Calculated properties

vdW-DF2 run on Y3ScGe8 (space group C222, No. 21) (remark: doubtful: it includes the strain energy of another functional's geometry) finished: mixing energy relative to YGe2 and ScGe2 in the I41/amd structure = 10.25 meV/atom
r2SCAN run on YSc3Ge8 (space group C222, No. 21) (remark: doubtful: the cell and its end members may not have kept one structure) finished: mixing energy relative to YGe2 and ScGe2 in the I41/amd structure = 13.66 meV/atom
PBEsol run on YScGe4 (space group P2/c) (remark: doubtful: the cell and its end members may not have kept one structure) finished: mixing energy relative to YGe2 and ScGe2 in the I41/amd structure = 16.34 meV/atom